Calculated properties

scalar-relativistic r2SCAN predicts that an isolated pair of neutral Be and Sr atoms (lowest electronic state found, head-on collision, by centre-of-mass energy) (remark: not checked against measurements) has a distance of closest approach (at 1 eV) of 2.259 Å, a distance of closest approach (at 3 eV) of 1.836 Å, a distance of closest approach (at 10 eV) of 1.395 Å, a distance of closest approach (at 30 eV) of 1.087 Å, a distance of closest approach (at 100 eV) of 0.786 Å and a distance of closest approach (at 300 eV) of 0.542 Å.